{"formula": "B3 N2 P1", "sg": "Fmm2", "case": "pressure: 2 GPa", "xc": "HSE06+BSE", "median ħω of optical transitions [eV]": 4.778}